Calculated properties

According to DD-RSH-CAM, N6ScY5 in C2/m has a computed widest gap near the Fermi level of 1.128 eV and a computed gap between filled and empty levels of 1.128 eV. At the HSE06 level, a CaNi4Sb2(001) slab in P42/mnm (9.8 Å film) shows a density of states within about 0.2 eV of the Fermi level of 0.596 states/eV per atom. At the LDA level, a sheet of AsP5 in Cm (3 layers) shows a computed smallest direct gap of 0.359 eV. According to AM05, a Zn_Tl center in F6TaTl in R-3 (1 in 4) has a net spin moment of the cell of 1 μB and a largest spin moment on one atom of 0.742 μB. According to HSE06+D3(BJ), a S_Te[0] center (site 3 of 3) in Ga8S4SeTe3 in P1 (32-atom cell) has a computed widest gap near the Fermi level of 1.364 eV and a computed gap between filled and empty levels of 1.364 eV. According to PET-OMAD-S (machine-learned potential), In3Bi3Se8 in R-3m has a bulk modulus of 48 GPa. At the r2SCAN level, a V_Ti[0] center (site 3 of 4) in In2Ti9Zn in P4/mmm (24-atom cell) shows a density of states within about 0.4 eV of the Fermi level of 1.181 states/eV per atom. According to PET-OMat-S (machine-learned potential), a V_Ge[0] center (next to 1 Ge and 3 Si) in GeSi2 in Amm2 (36-atom cell, Ge-rich) has a formation energy of 3.31 eV. According to PBEsol, HfTaGe in I4/mmm has a volume of 17.9 Å³ per atom. According to vdW-DF3-opt2, an InZr3(0001) slab in P63/mmc (10.3 Å film) (remark: doubtful: it includes the strain energy of another functional's geometry) has a surface energy of 1.74 J/m². According to HSE06, a Br6Rb2Te(101) slab in I4/m (6.2 Å film) has a surface energy of 0.04 J/m². At the SevenNet-l3i5 (machine-learned potential) level, an Au5Pd4(100) slab in I4/mmm (4.3 Å film) shows a surface energy of 1.55 J/m².